r2SCAN meta-GGA run on cubic TaKO3, neutral O vacancy (V_O), relative to the pure elements, supercell of 40 atoms finished: formation energy = 6.56 eV
MACE-MPA-0+D3(BJ) (machine-learned potential) run on ordered AlP0.2As0.6Sb0.2 in P1, triclinic, neutral Al vacancy (V_Al) (next to 1 As, 1 P and 2 Sb), relative to the pure elements, supercell of 30 atoms finished: formation energy = 2.10 eV
SevenNet-l3i5 (machine-learned potential) run on ordered Si0.125Ge0.875 in P3m1, trigonal, neutral Si-on-Ge antisite defect (Si_Ge) (site 7 of 7), 32-atom cell, Ge-rich growth conditions finished: formation energy = -0.13 eV
rSCAN run on ordered In0.5Ga0.5As in Amm2, orthorhombic, neutral Ga-on-In antisite defect (Ga_In) (site 3 of 3), relative to the pure elements, supercell of 32 atoms (remark: doubtful: it includes the strain energy of another functional's geometry) finished: formation energy = -0.10 eV
r2SCAN meta-GGA run on B1 CdO, neutral Cd vacancy (V_Cd), 32-atom cell, O-rich growth conditions finished: formation energy = 2.07 eV
PET-OMat-S (machine-learned potential) run on L21 TiRh2Mn, neutral Rh vacancy (V_Rh), relative to the pure elements, supercell of 32 atoms finished: formation energy = 1.82 eV
DFT (PBE) run on Al10WTa in P312, trigonal, neutral Al vacancy (V_Al) (site 1 of 5), relative to the pure elements, supercell of 36 atoms finished: formation energy = 2.14 eV
SevenNet-0 (machine-learned potential) run on Be12Ti in I4/mmm, neutral Be vacancy (14-fold site), 52-atom cell, Be-rich finished: formation energy = 1.04 eV
DFT (PBEsol) run on ordered Be5Hf0.5Zr0.5 in P6/mmm, hexagonal, neutral Be vacancy (V_Be) (site 3 of 3), relative to the pure elements, supercell of 36 atoms (remark: doubtful: it includes the strain energy of another functional's geometry) finished: formation energy = 2.59 eV
r2SCAN+D3(BJ) run on ordered Mg0.5Zn0.5O in P3m1, trigonal, neutral Zn vacancy (V_Zn) (site 1 of 3), relative to the pure elements, supercell of 48 atoms (remark: doubtful: it includes the strain energy of another functional's geometry) finished: formation energy = 6.10 eV
PW91 run on Hf2GeSiO8 in I-4, neutral Hf vacancy (site 2 of 2), 24-atom cell, from the pure elements (remark: doubtful: it includes the strain energy of another functional's geometry) finished: formation energy = 16.48 eV
DFT (PBEsol) run on SnMg6As in Amm2, orthorhombic, neutral Mg vacancy (V_Mg) (next to 2 As and 10 Mg), relative to the pure elements, supercell of 32 atoms finished: formation energy = 0.20 eV
MACE-MPA-0 (machine-learned potential) run on PbSnO2 in I-4m2, neutral Pb vacancy, 32-atom cell, from the pure elements (remark: doubtful: it includes the strain energy of another functional's geometry) finished: formation energy = 1.82 eV
DFT-LDA run on anatase TiO2 in I4_1/amd, tetragonal, neutral O vacancy (V_O), 30-atom cell, O-rich growth conditions (remark: doubtful: it includes the strain energy of another functional's geometry) finished: formation energy = 5.28 eV
DFT (PBE) run on TaNbC2 in R-3m, neutral Nb vacancy, 32-atom cell, from the pure elements finished: formation energy = 4.59 eV
DFT (PBEsol) run on H12CrN4Cl2I in C2/m, monoclinic, neutral I-on-Cl antisite defect (I_Cl), relative to the pure elements, supercell of 40 atoms finished: formation energy = 1.08 eV
PET-OMat-S+D3(BJ) (machine-learned potential) run on ordered Rb1.5K1.5AuO in P-4m2, tetragonal, neutral K vacancy (V_K) (site 1 of 2), relative to the pure elements, supercell of 30 atoms finished: formation energy = 1.52 eV
DFT (PBEsol) run on Pb3SnSe4 in Pm-3m, cubic, neutral Sn vacancy (V_Sn), relative to the pure elements, supercell of 32 atoms finished: formation energy = 1.53 eV
PET-MAD-S 1.6+D3(BJ) (machine-learned potential) run on ordered Sb2Se1.5Te1.5 in P-1, triclinic, neutral Se-on-Te antisite defect (Se_Te) (6-fold site), relative to the pure elements, supercell of 30 atoms finished: formation energy = -0.30 eV
r2SCAN+rVV10 run on MgCd2Zn3O6 in Cm, neutral Cd-on-Zn antisite (site 1 of 3), 36-atom cell, from the pure elements finished: formation energy = 1.12 eV
r2SCAN meta-GGA run on ordered In0.4Al0.6As in Cm, monoclinic, neutral As vacancy (V_As) (site 4 of 5), relative to the pure elements, supercell of 30 atoms (remark: doubtful) finished: formation energy = 2.36 eV
MS2 run on AlGa2P3 in P3m1, trigonal, neutral Al-on-Ga antisite defect (Al_Ga) (site 3 of 4), relative to the pure elements, supercell of 48 atoms (remark: doubtful: it includes the strain energy of another functional's geometry) finished: formation energy = -0.73 eV
PBE+D4 run on Mg4BaSi3 in P4/mmm, tetragonal, neutral Si vacancy (V_Si) (8-fold site), relative to the pure elements, supercell of 32 atoms (remark: doubtful: it includes the strain energy of another functional's geometry) finished: formation energy = 1.92 eV
PET-OMat-S (machine-learned potential) run on ordered CdS0.75Se0.25 in Pmm2, orthorhombic, neutral Cd vacancy (V_Cd) (next to 4 S), relative to the pure elements, supercell of 32 atoms finished: formation energy = 3.89 eV